Relaxed structures from a DFT study of an O vacancy near the interface of HfO2/SiO2 on Si(110)

They can include metastable forms and reference structures, such as a clean host or a free molecule. Learned potentials proposed many of the starting structures, and made any amorphous part.

A periodic cell (H8Hf68O259Si244, charge +2), relaxed in HSE06:
579
Lattice="10.8885 11.549 0 -10.8885 11.549 0 -0.6497 0.8591 35.8661" pbc="T T T"
Si 2.399 5.86 0.18
Si 2.404 17.389 0.192
Si -2.876 6.015 0.263
Si 1.17 7.91 0.338
Si -4.186 7.986 0.285
Si 6.715 7.981 0.268
Si -8.338 9.851 0.284
Si 2.522 9.864 0.267
Si 7.918 10.036 0.331
Si 6.776 15.508 0.341
Si -2.867 17.556 0.283
Si 1.188 19.445 0.335
Si -2.986 10.04 0.374
Si -4.118 15.514 0.357
Si 1.114 3.943 0.534
Si -4.384 11.934 0.545
Si 6.518 11.925 0.533
Si -2.777 13.602 0.542
Si 8.126 13.594 0.497
Si -8.3 13.684 0.478
Si 2.586 13.683 0.498
Si -9.648 11.769 0.564
Si 1.223 11.78 0.576
Si 1.11 15.487 0.571
Si 3.935 5.973 2.08
Si 3.937 17.513 2.094
Si -5.582 7.913 2.208
Si 5.31 7.918 2.188
Si -6.993 9.805 2.25
Si 3.895 9.809 2.223
Si -1.557 5.988 2.261
Si -0.175 7.923 2.294
Si -1.564 9.86 2.299
Si -5.53 15.626 2.278
Si 5.369 15.622 2.273
Si -1.55 17.537 2.279
Si -0.162 19.468 2.291
Si -1.55 21.407 2.263
Si -0.119 0.178 2.448
Si -1.446 2.105 2.409
Si -0.197 4.067 2.428
Si -5.704 11.763 2.42
Si 5.193 11.761 2.407
Si -6.95 13.735 2.38
Si -1.456 13.661 2.448
Si 3.946 13.734 2.391
Si -0.135 11.732 2.463
Si -0.196 15.615 2.47
Si 2.596 6.003 4.105
Si 2.599 17.547 4.122
Si -2.878 6.01 4.204
Si -4.268 7.906 4.183
Si 1.194 7.906 4.208
Si 6.622 7.908 4.164
Si -8.319 9.806 4.214
Si -2.894 9.821 4.236
Si 2.57 9.81 4.197
Si 8.001 9.819 4.202
Si 6.647 11.744 4.244
Si 7.987 13.679 4.247
Si -4.226 15.637 4.234
Si 6.667 15.633 4.229
Si -2.878 17.559 4.214
Si 1.196 19.45 4.214
Si 1.213 4.105 4.274
Si -9.636 11.747 4.298
Si -4.244 11.748 4.26
Si 1.25 11.75 4.309
Si -8.344 13.721 4.261
Si -2.906 13.684 4.282
Si 2.547 13.722 4.276
Si 1.213 15.653 4.321
Si -0.163 0.205 6.149
Si -1.521 6.013 6.128
Si 3.923 6.001 6.082
Si -5.607 7.91 6.117
Si -0.14 7.919 6.149
Si 5.282 7.913 6.096
Si -6.949 9.831 6.139
Si 3.935 9.834 6.129
Si 5.278 11.766 6.141
Si -6.945 13.702 6.142
Si -5.599 15.632 6.14
Si 5.288 15.63 6.134
Si 3.92 17.546 6.104
Si -1.525 17.555 6.143
Si -1.523 21.371 6.133
Si -1.513 2.144 6.16
Si -0.167 4.087 6.17
Si -1.521 9.833 6.162
Si -5.603 11.765 6.162
Si -0.16 11.764 6.172
Si -1.515 13.7 6.194
Si 3.936 13.705 6.164
Si -0.159 15.637 6.232
Si -0.141 19.457 6.153
Si -2.906 6.019 8.025
Si 2.586 6 8.046
Si 6.607 7.908 8.03
Si 7.973 9.824 8.046
Si -9.65 11.758 8.011
Si 1.229 11.775 8.047
Si -2.897 17.556 8.046
Si 1.236 4.077 8.053
Si -4.275 7.925 8.051
Si 1.24 7.941 8.056
Si -8.291 9.838 8.079
Si -2.903 9.838 8.082
Si 2.594 9.861 8.077
Si -4.245 11.778 8.08
Si 6.633 11.77 8.051
Si -8.304 13.695 8.051
Si -2.879 13.705 8.121
Si 2.578 13.711 8.085
Si 7.992 13.698 8.076
Si -4.245 15.624 8.068
Si 6.642 15.628 8.059
Si 2.589 17.539 8.077
Si 1.236 19.473 8.065
Si 1.214 15.63 8.154
Si -0.195 23.282 9.834
Si -0.19 4.108 9.911
Si -1.471 6.055 9.876
Si -0.182 11.764 9.895
Si -1.481 17.573 9.915
Si -1.469 2.14 9.962
Si 3.917 5.956 10.013
Si -5.614 7.913 9.994
Si 5.242 7.917 9.955
Si -0.129 7.972 9.958
Si -6.959 9.852 10.048
Si -1.538 9.86 10.003
Si -5.596 11.774 10.001
Si 5.279 11.798 9.967
Si -6.974 13.703 9.991
Si -1.48 13.707 10.035
Si 3.897 13.721 10.034
Si -5.575 15.604 10.012
Si 5.316 15.613 10.005
Si 3.93 17.518 10.044
Si -0.132 19.487 9.97
Si -1.542 21.376 9.953
Si 3.921 9.866 10.051
Si -0.157 15.656 10.083
Si -9.764 11.737 11.706
Si -2.766 6.049 11.788
Si 6.675 7.905 11.797
Si 1.118 11.763 11.793
Si 6.687 11.813 11.839
Si -8.533 13.719 11.773
Si -4.048 15.604 11.832
Si 6.872 15.633 11.803
Si -2.814 17.582 11.805
Si 1.046 4.086 11.906
Si -4.176 7.932 11.855
Si 1.262 7.926 11.856
Si 8.015 9.85 11.905
Si -4.219 11.813 11.904
Si 8.136 13.676 11.937
Si 2.371 13.752 11.866
Si 1.256 19.449 11.877
Si 2.539 5.989 11.96
Si -8.344 9.866 11.986
Si -2.84 9.869 11.987
Si 2.55 9.898 12.009
Si -2.775 13.649 12.002
Si 2.57 17.531 12
Si 1.053 15.666 12.127
Si -7.122 13.94 13.546
Si -5.56 15.675 13.54
Si 5.393 15.707 13.53
Si -0.633 3.902 13.604
Si -5.775 12.058 13.628
Si 5.189 12.053 13.594
Si 3.855 13.947 13.595
Si 5.365 8.029 13.713
Si -0.125 23.222 13.65
Si -1.52 6.038 13.804
Si 4.03 6.03 13.81
Si 0.006 7.853 13.798
Si -5.488 8.068 13.78
Si -6.801 9.981 13.807
Si 4.141 9.986 13.8
Si -0.13 11.735 13.758
Si -1.604 17.575 13.795
Si 4.092 17.61 13.823
Si -0.085 19.366 13.767
Si -1.435 21.241 13.793
Si -1.398 9.702 13.908
Si 9.216 13.38 14.126
Si -1.639 13.524 14.123
Si -0.413 15.594 14.13
O -9.657 11.818 14.621
O 1.251 11.842 14.708
H -2.567 6.122 14.845
H 5.934 12.359 14.817
H -5.157 12.448 14.9
H -2.578 17.777 14.903
O 6.345 8.306 15.006
O 0.978 7.901 15.149
O -4.552 8.381 15.101
O -7.717 14.367 15.059
O 3.332 14.369 15.134
O -5.354 15.497 15.213
O 5.667 15.552 15.193
O 0.794 19.459 15.184
O -2.166 20.918 15.238
O 3.43 5.492 15.282
O -2.123 9.271 15.338
O 3.53 17.056 15.301
O -7.106 9.799 15.428
O 3.982 9.848 15.445
O 8.254 13.045 15.429
O -2.623 13.233 15.436
O 0.257 15.846 15.645
Si -6.889 15.579 15.826
Si 4.146 15.621 15.846
Si 7.263 9.257 15.929
O -3.939 10.964 15.855
Si -3.62 9.379 15.97
O 6.815 10.82 16.068
Si -9.712 11.611 16.21
Si 1.294 11.556 16.286
O 0.325 21.8 16.413
O 0.488 10.167 16.479
Si 1.046 8.647 16.578
Si 7.593 12.129 16.643
Si -3.252 12.247 16.585
Si 0.822 20.264 16.571
O 0.424 1.326 16.826
Si -7.553 9.988 16.947
O -1.933 5.351 17.033
Si 3.538 10.006 16.972
O -8.31 11.431 16.981
O 2.734 11.414 16.991
O 0.55 12.747 17.016
O 2.539 8.738 17.2
Si -0.141 16.099 17.177
O 2.296 20.322 17.234
O -1.527 16.934 17.343
O 7.23 8.584 17.381
O -6.992 15.423 17.409
O 4.109 15.507 17.435
O -3.778 8.984 17.507
O -4.4 12.925 17.529
O 0.093 7.934 17.633
O 8.739 11.594 17.645
O -2.09 11.723 17.587
O 6.542 12.959 17.585
O -0.164 19.629 17.652
O -0.447 14.758 18.016
O 1.035 16.863 17.985
O -0.965 2.901 18.147
Si -1.07 4.478 18.147
O 0.388 5.15 18.136
Si -2.672 6.196 18.22
O -6.491 9.993 18.158
O 4.605 10.059 18.2
Si 0.275 1.862 18.323
O -4.203 6.446 18.343
Si 0.543 13.559 18.383
O -3.893 17.463 18.61
Si -2.307 17.282 18.691
O -1.995 7.555 18.893
O -9.225 13.927 18.978
O 1.989 13.975 18.991
Si -0.425 8.06 19.141
Si -4.442 13.343 19.105
Si 6.513 13.321 19.175
O -3.768 14.78 19.249
O -1.93 18.839 19.177
Hf -4.053 19.498 19.179
Si -0.446 19.533 19.216
O -2.08 5.098 19.348
Hf -4.131 8.361 19.334
Hf -7.375 15.248 19.33
Hf 3.697 15.326 19.341
Hf -1.652 11.214 19.427
O 7.313 14.686 19.415
O -0.109 0.734 19.455
Hf 9.01 11.014 19.5
Si 0.919 5.517 19.642
O -0.016 12.643 19.628
Si 1.241 17.119 19.592
O 2.497 5.391 19.696
O 4.799 8.037 19.733
Si -6.633 9.59 19.74
O -6.259 7.974 19.768
O -0.389 9.52 19.829
Si 4.318 9.639 19.772
O -5.96 13.517 19.764
O 5.013 13.634 19.791
O 2.827 17.113 19.836
O 0.623 18.588 19.948
O 0.438 7.021 20.019
O 7.651 9.573 20.018
O -3.541 12.271 19.979
O -0.564 20.935 20.001
O -2.896 9.761 20.063
O 7.244 12.147 20.067
O -2.01 16.494 20.07
O 2.799 9.934 20.166
O -7.991 10.119 20.381
O -6.033 16.452 20.4
O 0.134 4.418 20.515
O -5.262 10.036 20.488
O 0.489 16.014 20.485
O 5.109 16.378 20.538
Hf -4.045 16.129 20.649
Hf -3.79 4.595 20.707
O -4.054 6.814 20.939
Hf -9.398 12.797 20.917
O 5.255 10.231 20.954
O -4.224 18.293 21.01
Hf 1.642 13.085 21.067
O -8.021 14.338 21.057
O 2.996 14.596 21.142
Hf 4.508 6.737 21.461
O 9.084 11.232 21.531
O -1.645 11.42 21.471
Hf 4.546 18.241 21.455
Hf -3.736 11.01 21.712
Hf 6.978 10.881 21.887
O 3.194 12.142 21.852
Hf -0.871 16.407 21.927
O 3.076 8.016 22.018
O -10.217 11.087 21.989
O 0.784 11.258 21.995
Hf -6.439 13.579 22.007
Hf 4.592 13.772 21.988
O -4.687 14.65 21.994
O 0.298 2.225 22.081
O 6.484 14.709 22.125
O -1.368 18.827 22.08
O 3.129 19.548 22.108
O -2.427 5.098 22.175
O -1.161 7.634 22.208
Hf -0.776 9.589 22.243
Hf 2.517 10.083 22.162
O -7.951 12.109 22.222
Hf -0.566 4.203 22.328
Hf -0.876 20.909 22.252
Hf -8.432 10.006 22.36
O -2.984 16.55 22.476
O -5.391 11.888 22.563
Hf -2.962 7.177 22.723
O -2.994 9.309 22.651
O 5.581 12.182 22.747
O -2.995 20.737 22.746
O 3.392 5.612 22.757
O 0.978 13.762 22.797
O -1.449 14.619 22.798
O 3.471 17.136 22.828
Hf -3.196 18.634 22.831
O 1.014 8.893 23.032
O 0.569 17.097 22.994
O 0.93 20.257 23.012
O 0.64 5.434 23.087
O -5.17 7.357 23.102
O 5.6 7.41 23.124
Hf -0.827 12.578 23.166
Hf 10.046 12.356 23.252
O -2.89 12.577 23.277
Hf 1.775 7.024 23.439
O -1.579 2.815 23.503
Hf 1.827 18.484 23.499
O 7.972 12.171 23.565
Hf -3.42 14.561 23.619
O -7.203 14.481 23.728
O 3.699 10.016 23.844
O 3.8 14.466 23.776
O -7.076 9.948 23.899
O -1.098 10.674 23.903
Hf 7.366 14.226 23.931
O -0.991 22.002 23.921
O -4.958 16.206 24.42
O 6.178 10.132 24.529
O 6.012 16.077 24.495
Hf -6.91 16.448 24.523
O -4.537 10.039 24.643
Hf -5.833 11.591 24.603
Hf 4.765 11.678 24.598
Hf 4.043 16.406 24.588
O -2.543 6.603 24.697
Hf -5.93 8.403 24.652
Hf 4.854 8.496 24.661
O -4.857 13.379 24.73
Hf 1.808 13.929 24.725
O -2.52 18.057 24.703
O 3.308 7.087 24.803
O -10.389 12.718 24.765
O 3.398 18.623 24.881
O 0.034 12.895 25
Hf -8.752 13.78 24.966
O 6.103 13.182 25.112
O 2.953 12.384 25.219
Hf 8.187 10.507 25.281
O 2.1 15.885 25.276
O 2.13 4.242 25.359
O 0.724 6.722 25.368
Hf -2.584 10.311 25.401
O -7.596 12.224 25.4
O 0.728 18.363 25.376
O -2.978 15.001 25.575
O -3.036 3.401 25.81
O -1.075 9.084 25.864
O -1.561 20.537 25.877
O -5.021 6.979 26.025
Hf -3.763 16.922 25.994
O -5.019 18.597 25.968
Hf -3.724 5.366 26.05
Hf -1.059 7.209 26.069
O 9.152 12.02 26.08
Hf -1.12 18.742 26.094
O -2.127 11.952 26.317
O 4.506 9.141 26.603
O -6.249 9.204 26.648
O 4.876 11.637 26.643
O 3.912 5.403 26.678
O -5.416 11.748 26.689
Hf -4.409 13.804 26.694
O 3.872 16.952 26.725
Hf 1.773 5.638 26.87
O 1.516 13.631 26.879
Hf 6.399 13.917 26.947
Hf 1.738 17.248 26.852
O 7.273 10.249 27.044
Hf -10.892 12.046 26.991
Hf -0.203 12.089 26.963
O -9.206 13.505 26.953
O -3.399 9.581 27.083
O -6.472 14.023 27.211
O -2.268 6.047 27.305
O 1.623 10.846 27.342
O 4.381 14.077 27.333
O -2.352 17.633 27.333
O -9.111 10.767 27.399
Hf 3.108 12.34 27.443
O -4.662 15.749 27.358
Hf -6.407 7.336 27.515
Hf 4.49 7.293 27.485
Hf -7.525 12.23 27.524
O 6.192 15.851 27.532
O 0.182 4.618 27.627
O 2.462 7.518 27.646
O 0.096 16.234 27.561
O 2.466 19.107 27.647
O -0.122 7.365 27.948
Hf -4.976 10.138 27.981
Hf 5.615 10.258 27.951
O -0.129 18.944 27.952
Hf 1.072 9.013 28.24
Hf 1.112 20.549 28.32
O -0.41 1.741 28.396
O -0.595 10.418 28.409
O -0.547 13.304 28.39
Hf -6.426 15.67 28.426
O -0.518 22.036 28.41
O 2.504 4.437 28.479
O 6.779 12.856 28.525
Hf 4.313 15.755 28.491
O 2.375 16.088 28.512
O -4.073 13.337 28.561
Hf 0.947 14.572 28.689
Hf 1.066 2.985 28.792
O 5.412 8.476 28.909
Hf -1.102 5.641 28.994
O -5.46 8.464 28.992
Hf -1.17 17.185 28.998
O -5.929 17.559 29.044
O -6.474 11.372 29.076
O 4.163 11.408 29.061
O 4.812 17.619 29.113
O -8.232 13.26 29.318
O 2.515 13.366 29.298
O -2.971 11.281 29.49
O -2.614 4.582 29.727
Si -1.5 10.609 29.747
O -2.672 16.137 29.765
Si -1.306 22.178 29.843
O 8.074 11.184 29.864
Si 7.269 12.572 30.043
Si -3.585 12.731 29.952
O 1.655 8.94 30.061
O 0.128 15.838 30.139
O 1.746 20.494 30.115
O 0.213 4.34 30.157
O -1.869 9.164 30.267
O -6.212 14.817 30.341
O 4.639 14.816 30.35
O -1.433 20.672 30.318
O -1.161 6.769 30.615
Hf 5.411 7.206 30.625
Hf 4.027 12.679 30.614
O -2.5 13.695 30.635
O 8.26 13.702 30.591
Hf -5.549 7.194 30.718
Hf -6.737 12.645 30.655
O -1.165 18.244 30.654
O -0.649 11.476 30.801
O -0.369 23.044 30.828
O 5.957 12.386 30.944
O -4.812 12.462 30.953
O -3.62 19.214 30.985
Si -2.74 3.698 31.063
O -3.682 7.457 31.15
Si -2.715 15.238 31.1
Si -2.137 7.895 31.209
Si -2.046 19.469 31.195
O 3.956 8.333 31.259
O -6.906 8.39 31.429
Si 2.372 8.437 31.449
Si 2.388 20.014 31.54
O 0.452 2.307 31.593
O 0.376 13.803 31.64
Si 0.046 3.883 31.722
Si 0.03 15.394 31.719
Si -5.682 15.568 31.735
Si 5.168 15.562 31.748
O -5.966 17.131 31.717
O 4.803 17.106 31.759
O 1.776 6.995 31.883
O -4.097 15.352 31.909
O 6.769 15.427 31.867
O 1.79 18.563 31.929
O -1.515 4.017 32.097
O 3.212 11.779 32.133
Si -11.058 12.432 32.115
Si -0.32 12.389 32.085
O -1.512 15.597 32.142
O -7.532 11.71 32.171
O 1.094 16.17 32.649
O 1.072 4.643 32.7
O -1.835 8.383 32.72
O 2.043 9.445 32.651
O -1.853 19.887 32.743
O 1.978 21.038 32.704
O -6.474 14.647 32.833
O 4.417 14.614 32.844
O -1.662 12.631 32.942
O 9.328 12.634 32.908
O 0.751 11.638 33.007
Si 2.212 10.977 33.117
O -9.97 11.803 33.102
Si 1.269 6.193 33.182
Si -8.579 10.996 33.174
Si 1.276 17.704 33.189
O -0.198 6.627 33.662
O -0.193 18.133 33.672
Si -1.306 7.711 34.071
Si -1.295 19.221 34.084
O 2.258 6.428 34.463
Si -1.912 12.69 34.528
Si 8.988 12.682 34.488
Si -6.528 14.61 34.466
Si 4.349 14.591 34.474
O 2.258 17.922 34.48
O -8.13 10.915 34.734
O 2.66 10.943 34.682
O -2.498 6.945 34.845
H 5.162 8.812 34.945
O 8.187 11.325 34.883
O 8.174 14.026 34.906
O -8.07 14.621 34.941
O -2.479 18.459 34.874
H -5.743 8.832 34.965
O -0.618 8.839 35
O -2.685 11.326 34.954
O -5.845 13.246 35.022
O 5.032 13.226 35.024
O -2.713 14.033 34.966
O 2.81 14.612 34.956
O 5.119 15.942 34.956
O -5.763 15.959 34.957
O -0.603 20.362 34.997
O -0.486 1.225 35.218
O -0.462 12.795 35.194
H -0.472 4.629 35.256
H -0.483 16.172 35.298
